Calculated properties

Formula & Symmetry & Case & Functional & Result \\
\hline
TaSbRh$_6$ & P4/mmm, no. 123 & -1.2% uniaxial strain along [110] & r2SCAN+D3(BJ)-ATM+SOC & electronic density of states near the Fermi level (within about 0.2 eV) 0.567 states/eV per atom \\
AsSeCl & P2$_1$/m, no. 11 & - & vdW-DF2 & lowest q = 0 optical phonon frequency ν$_{opt}$ (minus sign if imaginary) 54.99 1/cm; E$_{onset}$ (α = 10 μm⁻¹) 2.098 eV; R at 589 nm 39.55 %; refractive index at 589 nm 4.334; k (589 nm) 0.478; refractive index at 193 nm 0.193 \\